First-principles data

Within RPBE at r2SCAN's lattice, a substitutional As impurity complexed with interstitial F in c-Si (charge 0, C3v symmetry) is found to have a F-Si bond distance at the defect in the 64-site cell of 1.818 angstrom.